Simulation summary

We ran r2SCAN meta-GGA on rhombohedral LaIrAl₂ [R3m] and found that its DOS near E_F (about ±0.2 eV) is 0.660 states/eV per atom and its ⟨v_F⟩ is 3.978 10⁵ m/s.
When the (110) tetragonal CrAu₈ surface [I4/mmm] (12.2 Å thick) is calculated with GGA-PBEsol, the DOS near E_F (about ±0.2 eV) is 0.378 states/eV per atom, the degree of spin polarisation around E_F is 10.73 % and the largest local spin magnetic moment μ_spin is 3.652 μ_B.
When the (110) surface of MnFe2Pt2Ni [P4/mmm] (3.8 Å film) is calculated with vdW-DF2 (remark: not the ground state), the DOS near E_F (about ±0.2 eV) is 0.829 states/eV per atom, the degree of spin polarisation around E_F is -52.41 % and the largest local spin magnetic moment μ_spin is 4.128 μ_B.
When the (112̄0) rhombohedral LaPd₂Ga surface [R3̄m] (4.4 Å thick) is calculated with r2SCAN meta-GGA, the DOS near E_F (about ±0.2 eV) is 0.389 states/eV per atom.
When the (010) monoclinic Sc₅ZrSb₆ surface [C2/m] (18.4 Å thick) is calculated with DFT-LDA, the DOS near E_F (about ±0.2 eV) is 0.359 states/eV per atom.
When a (100) film of AuIn8Bi2 (about 8 Å thick (on the ordered crystal's own axes), with Sn for the outermost In) is calculated with DFT-LDA (remark: doubtful), the DOS near E_F (about ±0.2 eV) is 0.696 states/eV per atom.
When the (101) tetragonal Hf₄FePt surface [P4/mcc] (4.2 Å thick) is calculated with HSE06 hybrid DFT, the DOS near E_F (about ±0.2 eV) is 0.793 states/eV per atom.
We ran GGA-PBEsol on the (100) tetragonal YNi₂Al₂ surface [I4/mmm] (8.1 Å thick) and found that its DOS near E_F (about ±0.2 eV) is 0.709 states/eV per atom.